Computed values

tetragonal Au3AsTe4 (space group I-42m, tetragonal), on the lattice of Cu3AsTe4 / DFT-PBEsol / electronic density of states near the Fermi level (within about 0.2 eV): 0.287 states/eV per atom
cubic Rh4ScMg (space group F-43m, cubic), on the lattice of MgLaRh4 / TM / electronic density of states near the Fermi level (within about 0.2 eV): 0.856 states/eV per atom